Formula  Space group  Case  Theory  Remark  Result
Mo$_{7}$Cr  R$\bar{3}$m, #166  neutral vacancy on the Mo sublattice (V$_{Mo}$) (site 1 of 3), simulation box of 32 atoms  HSE06 hybrid DFT  -  DOS near E$_{F}$ (about ±0.4 eV) 0.470 states/eV per atom
Cd2In2O5  R3m  neutral O vacancy (site 4 of 5), 36-atom cell  r²SCAN+D4  -  theoretical highest occupied to lowest unoccupied eigenvalue gap 0.149 eV
AgNCO  P2$_{1}$/m, #11  N-site Ge (Ge$_{N}$), substitution level 1/8  r2SCAN meta-GGA  -  total spin moment per cell 1 Bohr magnetons; largest on-site spin moment 0.081 Bohr magnetons
AuCu$_{2}$Zn  Pmmm, #47  Cu-site Ag (Ag$_{Cu}$), substitution level 1/16  HSEsol  -  DOS near E$_{F}$ (about ±0.4 eV) 0.232 states/eV per atom
HfCoIn$_{5}$  P4/mmm, #123  neutral Hf antisite on the Co site (Hf$_{Co}$), simulation box of 28 atoms  HISS  -  DOS near E$_{F}$ (about ±0.4 eV) 0.374 states/eV per atom
PtGaSi  P4/nmm, #129  (100) surface plane, 10.3 Å thick layer  rev-vdW-DF2  -  theoretical band-gap energy 0.00 eV
WSTe  -  two-dimensional crystal  HSE06 hybrid DFT  -  ionisation energy 5.34 eV
Rb$_{2}$OsF$_{2}$Cl$_{4}$  C2/m, #12  -  r2SCAN meta-GGA  -  lattice parameter a 11.23 Å; unit-cell parameter b 7.036 Å; lattice constant c 5.654 Å
Al$_{3}$PAs$_{2}$  Cmc2$_{1}$, #36  (100) surface plane, 11.9 Å thick layer  TPSS  -  theoretical band-gap energy 1.79 eV
YPt$_{6}$B$_{2}$  P6/mmm, #191  -  HSE12s  -  DOS near E$_{F}$ (about ±0.4 eV) 0.247 states/eV per atom
TaMnPt$_{2}$  I4/mmm, #139  (100) surface plane, 3.9 Å thick layer  r2SCAN meta-GGA  doubtful: it includes the strain energy of another functional's geometry  surface energy per unit area 2.15 J/m^2
Ti4CrAlC2  P-6m2  -  r²SCAN+rVV10  -  DOS near E$_{F}$ (about ±0.4 eV) 0.518 states/eV per atom; spin polarization near E$_{F}$ 16.85 %; largest on-site spin moment 3.064 Bohr magnetons